RbK5P2 (P3m1, no. 156), substitutional Ge on the P site (next to 8 K and 3 Rb), sublattice concentration 1/6; r²SCAN; lattice constant a 5.745 Å; c 10.36 Å; doped-site bond distance d_avg, averaged over the 11 nearest neighbours 3.645 Å; ΔV_atom/V_atom 3.290 %
CuAl2-type Ta2Ni; WC; density of electronic states g(E) within roughly 0.4 eV on either side of the Fermi level 0.932 states/eV per atom
CaTlTeI, isolated sheet; r²SCAN (remark: doubtful); conduction band minimum below the vacuum level 3.45 eV
GeS, neutral vacancy on the Ge sublattice in a sheet, 32-atom simulation cell; HSE06; theoretical largest energy gap near the Fermi level 1.824 eV; theoretical energy of the lowest unoccupied state relative to the highest occupied state 1.824 eV
In5Ga3Te2Se6 (Cm, no. 8); r²SCAN+D3(BJ); ΔEf -0.60 eV/atom
ZrTiPd (P4/nmm, no. 129), substitutional Sc on the Zr site, sublattice concentration 1/8; r²SCAN; substitutional energy -0.08 eV
Au4Ag5In(100) (C2/m, no. 12), film 7.2 angstroms in thickness; r²SCAN+D3(BJ)-ATM (remark: doubtful); density of electronic states g(E) within roughly 0.2 eV on either side of the Fermi level 0.228 states/eV per atom
USbAsO6 (Cm), sheet, 1 layer; r²SCAN+D3(BJ); average nearest-neighbour interatomic distance 1.845 Å; thickness d from the bottommost to the topmost atom 3.264 Å; lattice constant a 4.028 Å; cell length b 13.12 Å
PdPtGe (P63mc), (10-10) surface, 10.6 Å film; r²SCAN; workfunction 4.81 eV
TaRu2In(110) (P4/mmm, no. 123), film 4.5 angstroms in thickness; r²SCAN; γ_surf 2.09 J/m^2
Hf4C3Ge (P63/mmc, no. 194), neutral vacancy on the Hf sublattice (6-fold site), 48-atom simulation cell; r²SCAN; average displacement of first-nearest-neighbor atoms away from the defect site 0.141 Å; maximum host-atom displacement 0.147 Å
KCrO2 (C2/m, no. 12), substitutional Sn on the Cr site, sublattice concentration 1/8; PBEsol+DMFT; long-time d-shell moment in the paramagnet (maximum over sites) 2.954 μB; largest instantaneous d-shell magnetic moment 3.085 μB
Li2CaZrAs4 (P4mm, no. 99), substitutional Mg on the Li site, 12.5% Mg doping; SCAN; density of electronic states g(E) within roughly 0.4 eV on either side of the Fermi level 0.231 states/eV per atom
InGa2AlSb4 (P-4m2), neutral Al-on-Sb antisite (next to 2 Ga and 2 In), 32-atom cell, from the pure elements; r²SCAN; formation energy 1.67 eV
Nb2RuB2 (P4/mnc); r²SCAN+SOC; density of electronic states g(E) within roughly 0.4 eV on either side of the Fermi level 0.527 states/eV per atom
TiBi4 (C2/c); r²SCAN+SOC; density of electronic states g(E) within roughly 0.2 eV on either side of the Fermi level 0.572 states/eV per atom
MgHgS2 (P1, no. 1), substitutional Cd on the Mg site (site 1 of 2), sublattice concentration 1/8; r²SCAN; lattice constant a 4.121 Å; cell length b 7.069 Å; c 7.119 Å; doped-site bond distance d_avg, averaged over the 4 nearest neighbours 2.540 Å; ΔV_atom/V_atom 0.752 %
K3CoN6O12 (Fm-3), neutral N vacancy, 44-atom cell; HSE06; theoretical largest energy gap near the Fermi level 3.245 eV; theoretical energy of the lowest unoccupied state relative to the highest occupied state 3.245 eV; net spin magnetization integrated over the cell 1 μB; maximum local spin moment 0.373 μB
Cs2AgCuBr6 (I4/mmm, no. 139), substitutional Ba on the Cs site, 12.5% Ba doping; GGA-PBEsol (remark: doubtful: the moment doesn't fit the electron count, so bands are partly filled on this k-mesh); net spin magnetization integrated over the cell 0.726 μB; maximum local spin moment 0.072 μB
TiCoSi (P31m, no. 157), substitutional Y on the Ti site, sublattice concentration 1/9; HSE06; substitutional energy 1.48 eV
rhombohedral BiI3; r²SCAN+D3(BJ); theoretical Eg 2.75 eV; vs experiment: band gap 1.7 eV (direct)
Sc3GaAlN5 (R3m, no. 160), substitutional C on the N site (site 4 of 5), sublattice concentration 1/20; r²SCAN; theoretical largest energy gap near the Fermi level 0.952 eV; theoretical energy of the lowest unoccupied state relative to the highest occupied state 0.000 eV
Mg2Sc4SnSi3 (Amm2, no. 38); PET-OMat-S (machine-learned potential); mean atomic volume 19.9 Å³ per atom
Rb2PdCl3I (Amm2, no. 38); r²SCAN (remark: doubtful); hole effective mass (harmonic mean over directions) 2.009 m_e